GaAlPAs (P3m1), (11-20) surface, 5.9 Å film by HSE06@PBE => electron affinity (EA) 4.21 eV
marcasite-type osmium diphosphide (#58), (010) facet, 17.7 Å thick layer by revTPSS => electron affinity (EA) 4.87 eV